Computed values

PET-OMat-S (machine-learned potential) predicts that Ti4Pt4Pb3Si in Pmm2 has a shear modulus (Hill average) of 52.23 GPa, a Young's modulus (Hill average) of 138.8 GPa, a Poisson's ratio (Hill average) of 0.328, a longitudinal speed of sound in a polycrystal of 4.279 km/s, a transverse speed of sound in a polycrystal of 2.163 km/s and an elastic Debye temperature of 265.6 K.
PET-MAD-S 1.6+D3(BJ) (machine-learned potential) predicts that AlSnNaF$_6$ in P1, #1 (remark: doubtful: it relaxed to a cell whose proportions differ from the given one's by over 8%) has a shear modulus (Hill average) of 16.10 GPa, a Young's modulus (Hill average) of 40.34 GPa, a Poisson's ratio (Hill average) of 0.253, a longitudinal speed of sound in a polycrystal of 3.470 km/s, a transverse speed of sound in a polycrystal of 1.997 km/s and an elastic Debye temperature of 281.4 K.
DFT (PBEsol) predicts that BiNa$_3$S$_4$ in I-42m, #121 has a shear modulus (Hill average) of 4.65 GPa, a Young's modulus (Hill average) of 13.02 GPa, an elastic constant C11 of 28.34 GPa, an elastic constant C12 of 20.33 GPa and an elastic constant C13 of 20.52 GPa.
PET-MAD-S 1.6 (machine-learned potential) gives ordered Mg$_{0.5}$Zn$_{0.5}$La$_2$ in P4/mmm, #123 a shear modulus (Hill average) of 15.56 GPa, a Young's modulus (Hill average) of 39.70 GPa, an elastic constant C11 of 50.99 GPa, an elastic constant C12 of 29.49 GPa, an elastic constant C13 of 22.42 GPa and an elastic constant C33 of 30.16 GPa.
MACE-MPA-0 (machine-learned potential) gives ZrBi$_2$CaO$_6$ in R3, #146 a shear modulus (Hill average) of 29.52 GPa, a Young's modulus (Hill average) of 78.01 GPa, an elastic constant C11 of 142.2 GPa, an elastic constant C12 of 83.52 GPa, an elastic constant C13 of 35.08 GPa and an elastic constant C33 of 96.25 GPa.
PET-MAD-S 1.6 (machine-learned potential) predicts that ordered RbCuSe$_{0.5}$Te$_{0.5}$ in P-6m2, #187 has a shear modulus (Hill average) of 21.37 GPa, a Young's modulus (Hill average) of 53.06 GPa, an elastic constant C11 of 83.74 GPa, an elastic constant C12 of 29.87 GPa, an elastic constant C13 of 14.07 GPa and an elastic constant C33 of 44.83 GPa.
PET-OMat-S (machine-learned potential) predicts that Sc2IrNi3 in R-3m has a shear modulus (Hill average) of 64.95 GPa, a Young's modulus (Hill average) of 171.1 GPa, an elastic constant C11 of 240.3 GPa, an elastic constant C12 of 111.9 GPa, an elastic constant C13 of 108.5 GPa and an elastic constant C33 of 266.1 GPa.
MACE-MPA-0 (machine-learned potential) predicts that Ta2Cr3Mn in R-3m has a shear modulus (Hill average) of 71.72 GPa, a Young's modulus (Hill average) of 195.3 GPa, an elastic constant C11 of 344.1 GPa, an elastic constant C12 of 190.7 GPa, an elastic constant C13 of 178.8 GPa and an elastic constant C33 of 337.2 GPa.
MACE-MPA-0 (machine-learned potential) predicts that Ga$_2$AgLiS$_4$ in I-4, #82 has a shear modulus (Hill average) of 21.32 GPa, a Young's modulus (Hill average) of 55.94 GPa, an elastic constant C11 of 69.00 GPa, an elastic constant C12 of 38.31 GPa, an elastic constant C13 of 42.29 GPa and an elastic constant C33 of 62.79 GPa.
PET-OMat-S (machine-learned potential) gives Ag2ZnSiS4 in Pmn21 a shear modulus (Hill average) of 20.63 GPa, a Young's modulus (Hill average) of 55.47 GPa, a Poisson's ratio (Hill average) of 0.344, a longitudinal speed of sound in a polycrystal of 4.514 km/s, a transverse speed of sound in a polycrystal of 2.200 km/s and an elastic Debye temperature of 265.5 K.
DFT (PBEsol) gives Cu$_2$LiPSe$_4$ in I-42m, #121 a shear modulus (Hill average) of 20.65 GPa, a Young's modulus (Hill average) of 55.16 GPa, an elastic constant C11 of 73.89 GPa, an elastic constant C12 of 45.76 GPa and an elastic constant C13 of 48.11 GPa.
hybrid DFT (HSE06) gives Nb2Fe in P-3m1 a shear modulus (Hill average) of 100.2 GPa, a Young's modulus (Hill average) of 259.1 GPa, an elastic constant C11 of 335.5 GPa, an elastic constant C12 of 130.3 GPa, an elastic constant C13 of 159.6 GPa and an elastic constant C33 of 306.3 GPa.
MACE-MPA-0 (machine-learned potential) predicts that Ag$_2$SrSiSTe$_3$ in Cm, #8 has a shear modulus (Hill average) of 10.24 GPa, a Young's modulus (Hill average) of 27.76 GPa, a Poisson's ratio (Hill average) of 0.355, a longitudinal speed of sound in a polycrystal of 3.008 km/s, a transverse speed of sound in a polycrystal of 1.427 km/s and an elastic Debye temperature of 152.5 K.
PET-OMat-S (machine-learned potential) gives AuSiAs in R3m, #160 a shear modulus (Hill average) of 26.66 GPa, a Young's modulus (Hill average) of 69.42 GPa, an elastic constant C11 of 83.69 GPa, an elastic constant C12 of 20.51 GPa, an elastic constant C13 of 32.13 GPa and an elastic constant C33 of 260.4 GPa.
DFT (PBEsol) predicts that ordered PbS$_{0.75}$Se$_{0.25}$ in Pmmm, #47 has a shear modulus (Hill average) of 31.84 GPa, a Young's modulus (Hill average) of 80.79 GPa, a Poisson's ratio (Hill average) of 0.269, a longitudinal speed of sound in a polycrystal of 3.572 km/s, a transverse speed of sound in a polycrystal of 2.009 km/s and an elastic Debye temperature of 223.5 K.
DFT (PBEsol) predicts that InK$_2$CsCl$_4$ in P2/m, #10 has a shear modulus (Hill average) of 8.04 GPa, a Young's modulus (Hill average) of 21.05 GPa, a Poisson's ratio (Hill average) of 0.309, a longitudinal speed of sound in a polycrystal of 3.148 km/s and a transverse speed of sound in a polycrystal of 1.656 km/s.
DFT (PBEsol) gives ordered GaAs$_{0.8}$Sb$_{0.2}$ in Imm2, #44 a shear modulus (Hill average) of 39.94 GPa, a Young's modulus (Hill average) of 99.28 GPa, a Poisson's ratio (Hill average) of 0.243, a Vickers hardness (empirical estimate) of 6.030 GPa, a longitudinal speed of sound in a polycrystal of 4.675 km/s and a transverse speed of sound in a polycrystal of 2.724 km/s.
MACE-MPA-0 (machine-learned potential) gives ordered Cd$_{0.5}$Hg$_{0.25}$Zn$_{0.25}$Se in Pmm2, #25 a shear modulus (Hill average) of 14.91 GPa, a Young's modulus (Hill average) of 40.07 GPa, a Poisson's ratio (Hill average) of 0.343, a longitudinal speed of sound in a polycrystal of 3.270 km/s, a transverse speed of sound in a polycrystal of 1.597 km/s and an elastic Debye temperature of 174.6 K.
PET-OMAD-S (machine-learned potential) gives HgCd$_2$AsI$_3$ in Pm, #6 a shear modulus (Hill average) of 6.43 GPa, a Young's modulus (Hill average) of 16.85 GPa, a Poisson's ratio (Hill average) of 0.311, a longitudinal speed of sound in a polycrystal of 2.044 km/s, a transverse speed of sound in a polycrystal of 1.071 km/s and an elastic Debye temperature of 106.7 K.
DFT (PBEsol) predicts that VMgCa$_2$O$_4$ in Cmmm, #65 (remark: not the ground state) has a shear modulus (Hill average) of 88.91 GPa, a Young's modulus (Hill average) of 219.9 GPa, a highest zone-centre vibration of the computed cell of 551.9 cm⁻¹, a largest spin moment on one atom of 2.373 μB, an energy of mixing from Mg3VO4 and Ca3VO4 in the Cmmm structure of 100.4 meV/atom and a Poisson's ratio (Hill average) of 0.237.
PET-OMat-S (machine-learned potential) gives CdMg3Te4 in Pmm2 a shear modulus (Hill average) of 10.64 GPa, a Young's modulus (Hill average) of 28.85 GPa, a Poisson's ratio (Hill average) of 0.356, a longitudinal speed of sound in a polycrystal of 3.399 km/s, a transverse speed of sound in a polycrystal of 1.605 km/s and an elastic Debye temperature of 164.4 K.
DFT (PBEsol) gives Zn$_2$Ni$_2$Ge in P-3m1, #164 a shear modulus (Hill average) of 59.41 GPa, a Young's modulus (Hill average) of 156.3 GPa, an elastic constant C11 of 228.8 GPa, an elastic constant C12 of 117.9 GPa, an elastic constant C13 of 83.09 GPa and an elastic constant C33 of 243.2 GPa.
PET-OMAD-S (machine-learned potential) predicts that ordered InP$_{0.8}$As$_{0.2}$ in Imm2, #44 has a shear modulus (Hill average) of 30.34 GPa, a Young's modulus (Hill average) of 78.38 GPa, a Poisson's ratio (Hill average) of 0.292, a Vickers hardness (empirical estimate) of 4.582 GPa, a longitudinal speed of sound in a polycrystal of 4.566 km/s and a transverse speed of sound in a polycrystal of 2.477 km/s.
PET-OMat-S (machine-learned potential) predicts that LaRuIrGa2 in I-4m2 has a shear modulus (Hill average) of 43.13 GPa, a Young's modulus (Hill average) of 114.9 GPa, an elastic constant C11 of 179.0 GPa, an elastic constant C12 of 92.33 GPa, an elastic constant C13 of 81.56 GPa and an elastic constant C33 of 159.2 GPa.